Cu3Ca2 (P-3m1, No. 164) / HISS / softest optical mode frequency at q = 0 (negative if unstable) 80.04 1/cm
Au2Te2Se (C2/m, No. 12) / PET-MAD-S 1.6 (machine-learned potential) / G_VRH 27.35 GPa / VRH Young's modulus 73.14 GPa / VRH Poisson's ratio 0.337 / polycrystalline P-wave velocity 3.317 km s⁻¹ / vt (polycrystal) 1.644 km s⁻¹ / θD^el 190.7 K
Sc4S (R-3m, No. 166), P = 2 GPa / MACE-MPA-0 (machine-learned potential) / V/N 21.9 Å³/atom
YCuAu2 (I4/mmm), on the lattice of YPtAu2 / GGA-PBEsol / DOS within ~0.2 eV of EF 0.560 states/eV per atom / mean Fermi velocity ⟨vF⟩ 4.374 10⁵ m/s / direction-averaged Drude plasma frequency 4.561 eV / intraband plasma energy for polarisation parallel to the basal plane 5.050 eV / unscreened plasma frequency along c 3.379 eV / direction-averaged ρλ 12.93 10⁻¹⁶ Ω m²
MoV3N4 (P-6m2, No. 187) / GGA-PBEsol / room-temperature resistivity 9.5 μΩ·cm
GeSi2 (I4_1/amd, No. 141), +2.4% (001) biaxial strain / GFN1-xTB (tight binding) / V/N 23.3 Å³/atom
CdMgTe2 (P-4m2, No. 115), -1.5% (001) biaxial strain / r²SCAN+D3(BJ) / calculated band gap 2.07 eV
Ga2SbP (P-4m2, No. 115) / rSCAN (remark: doubtful: it includes the strain energy of another functional's geometry) / alloy formation enthalpy from the F-43m parent compounds GaP and GaSb 73.89 meV atom⁻¹
TiSrBr6 (R-3m, No. 166) / PET-MAD-S 1.6 (machine-learned potential) (remark: without LO-TO splitting) / highest optical phonon frequency at Γ 261 1/cm
cubic BAs (F-43m), +2% biaxial strain in the (110) plane / LDA / strain energy Es 11.85 meV atom⁻¹ / mean in-plane normal stress in the tension-positive convention 7.013 GPa
HfBa6O8 (Fm-3m, No. 225), P = 2 GPa / PET-MAD-S 1.6 (machine-learned potential) / V/N 20.2 Å³/atom
Al2Mg2S3Te2 (P-3m1, No. 164), -2.4% (0001) biaxial strain / rVV10 / V/N 23.7 Å³/atom
NiZrSi2 (P4mm, No. 99) / r²SCAN / DOS within ~0.4 eV of EF 0.350 states/eV per atom
TiMoVCrC2 (P4mm) / optB88-vdW / calculated band gap 0.00 eV
Ni8V3Nb (Immm, No. 71), +1% equibiaxial strain in (001), other strain components zero / GGA-PBEsol / DOS within ~0.4 eV of EF 0.782 states/eV per atom / strain energy Es 3.976 meV atom⁻¹ / mean in-plane normal stress in the tension-positive convention 5.288 GPa
PbSi5 (C2/m, No. 12) / MACE-MPA-0 (machine-learned potential) / V/N 23.3 Å³/atom
PdBa2Se (R-3m, No. 166) / r²SCAN / ΔEf -1.39 eV atom⁻¹
CdRh3Ca2 (R-3m, No. 166), cell parameters taken from Ca2Rh3Zn / HSE / DOS within ~0.2 eV of EF 0.335 states/eV per atom
Nb3Ta2Ti (P4/mmm, No. 123), -1.5% strain applied along the [110] axis / OFR2 / DOS within ~0.2 eV of EF 1.646 states/eV per atom / strain energy Es 1.247 meV atom⁻¹ / stress along the uniaxial loading direction (positive for tension) -1.511 GPa
NbAlCa2O6 (I4/m, No. 87) / r²SCAN (remark: without LO-TO splitting) / highest optical phonon frequency at Γ 860 1/cm
Rh2RuScB (P4/mmm, No. 123) / revTPSS / DOS within ~0.2 eV of EF 0.495 states/eV per atom
Pb2GeSn (Pmm2, No. 25) / optB88-vdW / V/N 36.6 Å³/atom
Cd2ZnMgTe4 (Pm, No. 6) / HSE / directional harmonic mean hole mass ⟨1/mh*⟩⁻¹ 0.327 m₀ / highest Γ-point phonon frequency of the simulation cell 257.4 1/cm / alloy formation enthalpy from the Pmc21 parent compounds MgCdTe2 and ZnCdTe2 4.088 meV atom⁻¹
Si3N2O3 (Cmcm, No. 63) / MACE-MPA-0 (machine-learned potential) / bulk modulus B 234 GPa